Calculated properties

At the r²SCAN level, trigonal Ti₆ON₂ in No. 162 shows a London penetration depth without defects of 77 nm, a coherence length without defects in r2SCAN, with any correction for spin-orbit coupling of 295 nm, a product of λ and the phonons' mean square energy in r2SCAN, with any correction for spin-orbit coupling of 579 meV² and a logarithmic mean energy of the phonons that couple in r2SCAN, with any correction for spin-orbit coupling of 30.0 meV.
At the r²SCAN level, Sc4AsSe3 in I4/mmm shows a London penetration depth without defects of 50 nm, a coherence length without defects in r2SCAN, with any correction for spin-orbit coupling of 2865 nm, a product of λ and the phonons' mean square energy in r2SCAN, with any correction for spin-orbit coupling of 149 meV² and a logarithmic mean energy of the phonons that couple in r2SCAN, with any correction for spin-orbit coupling of 18.0 meV.
According to r²SCAN, LaSc2O4 in Cmcm has a London penetration depth without defects of 80 nm, a coherence length without defects in r2SCAN, with any correction for spin-orbit coupling of 3967 nm, a product of λ and the phonons' mean square energy in r2SCAN, with any correction for spin-orbit coupling of 483 meV² and a logarithmic mean energy of the phonons that couple in r2SCAN, with any correction for spin-orbit coupling of 29.7 meV.